Simulation summary

| Formula | System | Theory | Greatest force pulling the Cl back [eV/Å] | Rise of the Cl at the greatest force [Å] | Angle of its flight from the normal (as the Cl comes clear) [degrees] | Kinetic energy of its lateral motion (as the Cl comes clear) [eV] | Kinetic energy of the slab (as the Cl comes clear) [eV] | Largest displacement in the slab (as the Cl comes clear) [Å] |
|---|---|---|---|---|---|---|---|---|
| Si(111), with one Cl on each top Si atom | recoil ejection of Cl from the surface, kick 25° from the outward normal at a random open azimuth to the Cl atom, which has 1 Cl-Si bond to the surface and is outermost, 1.15 nm² cell at 0 K, one trajectory after a recoil of 5.496 eV | r2SCAN molecular dynamics | 2.79 | 0.47 | 38 | 0.36 | 0.51 | 0.16 |
| β-Si3N4(0001) with 6.0 NH2 and 6.0 NH per nm², then modified (added HCl: 0.7 per nm²) | recoil ejection of Cl from the surface, kick along the outward normal to the Cl atom, which has no covalent bonds to the surface and is outermost, 1.50 nm² cell at 0 K, one trajectory after a recoil of 5.736 eV | r2SCAN molecular dynamics | 0.94 | 1.21 | 4 | 0.02 | 0.24 | 0.80 |